Computed values

With DFT-PBEsol, we obtain for the (10-10) WCu5 surface (P6_322) (3.9 Å film) a mean nearest-neighbour (NN) spacing of 2.434 Å, a vertical distance between the film's topmost and bottommost nuclei of 4.595 Å and a minimum distance between any two atoms of 2.381 Å. With DFT-PBEsol, we obtain for the (010) surface of MgZn3O4 (Amm2) (3.9 Å film) (remark: doubtful: the cell's symmetry or starting geometry may have kept it from a lower structure) a mean nearest-neighbour (NN) spacing of 1.902 Å, a vertical distance between the film's topmost and bottommost nuclei of 2.712 Å and a minimum distance between any two atoms of 1.858 Å. With DFT-PBEsol, we obtain for the (110) B2 CaCd surface (Pm-3m) (16.0 Å film) a mean nearest-neighbour (NN) spacing of 3.219 Å, a vertical distance between the film's topmost and bottommost nuclei of 13.54 Å and a minimum distance between any two atoms of 3.169 Å. With DFT-PBEsol, we obtain for the (10-10) WZ aluminum arsenide surface (6.9 Å film) a mean nearest-neighbour (NN) spacing of 2.410 Å, a vertical distance between the film's topmost and bottommost nuclei of 5.146 Å and a minimum distance between any two atoms of 2.370 Å. With DFT-PBEsol, we obtain for the (010) Na6ZnSn2 surface (C2/m) (8.1 Å film) a mean nearest-neighbour (NN) spacing of 2.910 Å, a vertical distance between the film's topmost and bottommost nuclei of 5.980 Å and a minimum distance between any two atoms of 2.535 Å. With DFT-PBE, we obtain for the (100) Au5Ag surface (C2/m) (14.3 Å film) a mean nearest-neighbour (NN) spacing of 2.911 Å, a vertical distance between the film's topmost and bottommost nuclei of 11.97 Å and a minimum distance between any two atoms of 2.900 Å. With DFT (LDA), we obtain for the (0001) Mo2P2O surface (R-3m) (18.6 Å film) a mean nearest-neighbour (NN) spacing of 2.048 Å, a vertical distance between the film's topmost and bottommost nuclei of 17.07 Å and a minimum distance between any two atoms of 1.738 Å. Calculations on the (100) ordered Hf0.75Zr0.25N surface (Imm2) (7.9 Å film) with DFT-PBE yield a mean nearest-neighbour (NN) spacing of 2.168 Å, a vertical distance between the film's topmost and bottommost nuclei of 6.303 Å and a minimum distance between any two atoms of 2.066 Å.